Calculated properties

Hg2Cd2MgSe5 (I-4m2), +0.8% (001) biaxial strain by PET-OMAD-S (machine-learned potential) => energy relative to the unstrained cell 0.399 meV/atom, mean in-plane stress, positive in tension 0.286 GPa